{"formula": "ordered HfMo0.5W0.5O5", "sg": "Cm", "case": "neutral vacant oxygen site (site 7 of 8), 28 atoms/cell", "xc": "DFT (r2SCAN)", "N(E) within ~0.4 eV of EF [states/eV per atom]": 0.100}
{"formula": "ordered Hg0.5Zn0.5S", "sg": "P3m1", "case": "neutral mercury antisite on the zinc site (site 2 of 3), vs. pure elements, 36 atoms/cell", "xc": "PET-OMat-S (machine-learned potential)", "formation enthalpy [eV]": 1.27}
{"formula": "ordered Hf0.5Zr0.5H2", "sg": "C2/m", "xc": "DFT (LDA)", "calculated bandgap [eV]": 0.00}
{"formula": "ordered GaP0.6As0.2Sb0.2", "sg": "Cm", "case": "neutral vacant gallium site (site 5 of 5), 30 atoms/cell", "xc": "HSE03", "remark": "doubtful", "M_tot per cell [Bohr magnetons]": 1}
{"formula": "TaMoCN", "sg": "P-6m2", "xc": "DFT-PBEsol", "formation energy per atom [eV atom⁻¹]": -0.40}
{"formula": "CoNiPt6Si8", "sg": "Cm", "xc": "DFT-PBEsol", "calculated bandgap [eV]": 0.00}
{"formula": "Nb2SeTe3", "case": "sheet", "xc": "DFT (r2SCAN)", "remark": "doubtful", "work function [eV]": 5.20}
{"formula": "ZrTiO4", "sg": "Pmma", "xc": "DFT-PBEsol", "volume per atom [Å³ per atom]": 12.8}
{"formula": "Lu2GeSiO7", "sg": "Cm", "xc": "MACE-MPA-0 (machine-learned potential)", "Debye characteristic temperature from elastic data [K]": 435.3}
{"formula": "Nb5CN4", "sg": "I4/m", "case": "(110) facet, 9.9-Å-thick slab", "xc": "DFT-PBEsol", "surface formation energy [J/m²]": 1.84}
{"formula": "Ga3PAsSb", "sg": "P3m1", "case": "(11-20) facet, 4.1-Å-thick slab", "xc": "DFT-PBEsol", "E_vac − E_CBM [eV]": 3.76}
{"formula": "SnGe2", "sg": "P3m1", "xc": "DFT-PBE", "N(E) within ~0.4 eV of EF [states/eV per atom]": 0.095}
{"formula": "ordered Cd0.25Hg0.25Zn0.5S", "sg": "P3m1", "case": "neutral vacant mercury site, 32 atoms/cell", "xc": "DFT-PBEsol", "average outward displacement of the defect's nearest neighbors [Å]": -0.221, "greatest distance moved by any host atom [Å]": 0.258}
{"formula": "ordered In0.5Ga0.5Se", "sg": "P3m1", "case": "ultrathin sheet, 2L", "xc": "PBE+D3(BJ)", "energy of cleavage [J/m²]": 0.31}
{"formula": "GaAl6BP8", "sg": "P-42m", "xc": "PBEsol0", "calculated largest Eg near the Fermi energy [eV]": 2.701, "calculated gap between the highest occupied and lowest unoccupied levels [eV]": 2.701}
{"formula": "Ti2RuAl3", "sg": "I-4m2", "xc": "MS2", "N(E) within ~0.4 eV of EF [states/eV per atom]": 0.506}